Calculated properties

| crystal | symmetry | case | observed | theory | remark | result |
|---|---|---|---|---|---|---|
| BaSr₂CaO₄ | Cmmm | under biaxial strain of -2.4% in the (001) plane | - | LDA | - | calculated E_g (direct) 2.644 eV |
| InB₃Sb₄ | P4̄m2 | - | - | LDA | doubtful: it includes the strain energy of another functional's geometry | E_f 0.44 eV/atom |
| beta-trisilicon tetranitride | P6₃/m | -2% uniaxial deformation along [0001] | unstrained Si3N4 (β, P63/m): a = 7.606 Å, density 3.198 g/cm³ (powder, X-ray density, X-ray diffraction) | r2SCAN | - | length of lattice vector a 7.633 angstrom; lattice constant c 2.848 angstrom; theoretical density 3.243 g cm⁻³; average nearest-neighbor distance 1.723 angstrom; minimum first-shell distance around Si 1.721 angstrom; largest Si–ligand distance in the first coordination shell 1.733 angstrom |
| Sr2Ca2SiGeO8 | C2 | - | - | HISS | - | bulk elastic modulus 98 GPa |
| Ba₃Sr₃As₂PBr₃ | Cm | under biaxial strain of +1.2% in the (010) plane | - | r2SCAN | - | length of lattice vector a 8.126 angstrom; length of lattice vector b 13.81 angstrom; lattice constant c 8.205 angstrom; theoretical density 4.187 g cm⁻³; average nearest-neighbor distance 3.175 angstrom; minimum first-shell distance around Ba 3.163 angstrom |
| Be₂PbZnTe₄ | P3m1 | in the Be₂HgZnTe₄ lattice | - | HISS+SOC | - | calculated E_g (direct) 1.294 eV |
| LaPdZn₂Si | Imm2 | - | - | r²SCAN+SOC | - | density of electronic states g(E) within roughly 0.2 eV on either side of the Fermi level 0.470 states/eV per atom |
| BaSr₃C₈ | C2 | - | - | r2SCAN | - | Γ-point frequency of the computational cell's topmost phonon branch 1914 1/cm; mixing enthalpy with respect to C2/c BaC₂ and C2/c SrC₂ 5.881 meV per atom |
| CoCuAl | I4mm | -2.4% uniaxial deformation along [110] | - | r2SCAN | - | length of lattice vector a 2.797 angstrom; lattice constant c 8.800 angstrom; theoretical density 7.213 g cm⁻³; average nearest-neighbor distance 2.408 angstrom; minimum first-shell distance around Cu 2.463 angstrom; largest Cu–ligand distance in the first coordination shell 2.907 angstrom |
| InGaNBi | Pmn21 | - | - | HSE06 | - | E_f 0.21 eV/atom |
| HgZnS₂ | Pna2₁ | - | - | PET-MAD-S 1.6 (machine-learned potential) | - | Hill shear modulus 21.76 GPa; E_Hill 58.64 GPa; ν (Hill average) 0.348; longitudinal wave velocity of the polycrystalline aggregate 3.918 km/s; shear sound speed (polycrystalline) 1.894 km/s; θ_D from elastic constants 224.2 K |
| inverse perovskite Sc₃AlC | - | - | - | MS2 | - | E_f -0.64 eV/atom |